Calculated properties

r2SCAN meta-GGA gives a Ce-on-Zn substitution (Ce_Zn) in ZnO (zinc oxide) (in the q = +2 charge state) an on-site IFC of Ce (softest axis) of 14.5 eV/Å², an intermediate principal on-site spring constant k_mid of cerium of 20.4 eV/Å² and an on-site force constant of Ce along the stiffest direction of 20.4 eV/Å².